[DFT-r2SCAN] In₃Ga₄PAs₆ (P1), neutral Ga vacancy (site 4 of 4), vs. pure elements, 28 atoms/cell: E_f = 3.66 eV
[vdW-DF2] Ag2Ga2Se3Te (C2), Sb substituting for Se (site 1 of 2), 1 in 12: substitutional energy = 1.28 eV
[AM05] Sn₆CGe₅ (P1), P-on-Ge substitution (site 5 of 5), 1 in every 10 substituted: DOS near EF (about ±0.4 eV) = 0.226 states/eV per atom
[DFT-r2SCAN] NiAu2Sb6 (P-31m), (11-20) surface, 6.8 Å film: surface formation energy = 0.46 J m⁻²
[DFT-PBEsol] ScIn₃S₆ (P2₁/m): computed direct band gap = 1.399 eV
[DFT-PBEsol] Zr₅TaZn₄ (P4/mmm), neutral Zn vacancy (next to 1 Ta, 5 Zn and 8 Zr), vs. pure elements, 40 atoms/cell: E_f = 1.76 eV
[DFT (LDA)] Al₄NAs₃ (C2), neutral Al vacancy (next to 4 As), cell size N_atoms = 48: DOS near EF (about ±0.4 eV) = 0.156 states/eV per atom
[DFT-PBEsol] Ca₃W₂N₆ (I4/mmm), (101)-oriented surface, 3.8 Å thick film: ionization potential = 4.75 eV
[optB88-vdW] Nb5O2 (I4/mmm): DOS near EF (about ±0.4 eV) = 0.618 states/eV per atom
[DFT-PBEsol] ZrGe₅N₈ (I4̄): E_f = -0.31 eV/atom
[DFT-PBEsol] WAl5 (P6322), Nb substituting for W, 1 in 6: substitutional energy = -0.55 eV
[r2SCAN+SOC] BaRu₂Ge₂ (Fddd), (100)-oriented surface, 7.9 Å thick film (remark: doubtful: it includes the strain energy of another functional's geometry): surface formation energy = 1.39 J m⁻²
[DFT-PBEsol] VMoO5 (Cm), (010) surface, 9.3 Å film: DOS near EF (about ±0.2 eV) = 0.368 states/eV per atom
[DFT-r2SCAN] V3W2Al (P4/mmm) (remark: doubtful: the average over energy may be far from the value at the Fermi level itself, and can even change the other way): DOS near EF (about ±0.4 eV) = 0.773 states/eV per atom
[SG4] ZrSeTe (Cm), Sb-on-Te substitution (site 1 of 4), 1 in every 12 substituted: DOS near EF (about ±0.4 eV) = 0.280 states/eV per atom
[r2SCAN-L] ilmenite CdSnO3 (R-3), Ru substituting for Cd, 1 in 8: M_tot per cell = 0.074 Bohr magnetons, largest single-site spin moment (m_max) = 0.114 Bohr magnetons
[HSE12] CaPtSi (Pnma), (010)-oriented surface, 6.5 Å thick film: DOS near EF (about ±0.2 eV) = 0.310 states/eV per atom
[DFT-HSE06] Ti₅Pt₄Pd (P4/mmm), (110)-oriented surface, 7.9 Å thick film: E_vac − EF = 4.07 eV
[DFT-PBEsol] LuAu3 (Pmmn), (100) surface, 4.9 Å film: computed E_gap = 0.00 eV
[DFT-PBEsol] BaRh₃Ge₂ (P6/mmm): elastic stiffness constant C44 = 78.29 GPa, Poisson's ratio (Voigt–Reuss–Hill average) = 0.274, aggregate compressional wave velocity VP = 5.144 km s⁻¹, vt (polycrystal) = 2.869 km s⁻¹, Debye temperature from elastic constants = 364.0 K
[r2SCAN+rVV10] In₂GaAl₃As₆ (P31m), neutral Al on the As site (next to 1 Al, 1 Ga and 2 In), cell size N_atoms = 36 (remark: doubtful): M_tot per cell = 0.250 Bohr magnetons, largest single-site spin moment (m_max) = 0.033 Bohr magnetons
[DFT-r2SCAN] antifluorite Mg₂Ge: volume = 21.4 Å³ per atom
[DFT-r2SCAN] WMo₂S₆, Sc-on-W substitution in a sheet, 1 in every 4 substituted: E_vac − EF = 6.02 eV
[DFT (LDA)] La₅AlSe₈ (I4̄) (remark: doubtful): computed widest gap in the density of states around EF = 0.317 eV